DFT results

Measurements on Si3N4 (amorphous) find an electron affinity of 2 eV. Calculations on a β-Si3N4(0001) slab (7.3 Å thick layer) with HSE06@PBE yield an EA of 3.3 eV.
Calculations on a tetragonal Al1 Ga2 P3(100) slab in I-4m2, no. 119 (5.8 Å thick layer) with HSE06@PBE yield an EA of 4.9 eV.
Calculations on a trigonal Mg1 N2 Si1(11-20) slab in P3m1, no. 156 (7.8 Å thick layer) with DFT (PBE) yield an EA of 3.1 eV.
Calculations on a rhombohedral Cd1 Sn1 Te2(11-20) slab in R-3m, no. 166 (4.4 Å thick layer) with WC yield an EA of 4.0 eV.
With DFT (PBEsol), we obtain for a trigonal ordered In0.5Ga0.5N(11-20) slab in P3m1, no. 156 (10.1 Å thick layer) an EA of 4.7 eV.
Calculations on a neutral selenium vacancy (site 2 of 3) in a sheet of Mo3 S1 Se3 Te2 (periodic cell with 27 atoms) with HSE06@PBE (remark: doubtful) yield an EA of 3.8 eV.
With r2SCAN meta-GGA, we obtain for the (110) surface of NbN in I41md (6.1 Å film) an EA of 2.6 eV.
In experiments on GeTe (R3m), the electron affinity is 4.2 eV (2e+20 carriers per cm³, from Al-Al2O3-GeTe junction, tunnelling). Calculations on a cubic GeTe(100) slab (12.0 Å thick layer) with DFT (PBEsol) (remark: doubtful: the cells may differ in a second way, such as a distortion that only some of them made, so their differences needn't come from the stated change) yield an EA of 3.8 eV.
Calculations on a sheet of In2SeS in P-3m1 (3 layers) with DFT-LDA (remark: doubtful) yield an EA of 5.0 eV.
As measured, In1 N1 (P63mc) has an electron affinity of 5.8 eV (approximate). Calculations on a cubic In1 N1(110) slab in F-43m, no. 216 (8.8 Å thick layer) with r2SCAN meta-GGA yield an EA of 4.7 eV.
Calculations on an orthorhombic ordered Na2Zn0.5Cd0.5S2(001) slab in I222, no. 23 (5.4 Å thick layer) with HSE06@PBE yield an EA of 2.4 eV.
Calculations on the (100) surface of HfZrO4 in Pmmn (7.1 Å film) with DFT (PBE) yield an EA of 2.2 eV.
Calculations on the (11-20) surface of CsRbClI in R3m (7.7 Å film) with DFT (PBEsol) yield an EA of 1.7 eV.
With HSE06@PBE, we obtain for a nanosheet of monoclinic Pt1 S2 Se2 Sn1 in Pm, no. 6 (thickness of 2 layers) (remark: doubtful) an EA of 4.3 eV.
With DFT (PBEsol), we obtain for an orthorhombic S1 Se1 Sn1(110) slab in Imma, no. 74 (13.3 Å thick layer) an EA of 5.4 eV.
In the lab, Ga2O3 (C2/m) shows an electron affinity of 4 eV. Calculations on a corundum-type Ga2O3(0001) slab (9.1 Å thick layer) with DFT (PBE) yield an EA of 4.2 eV.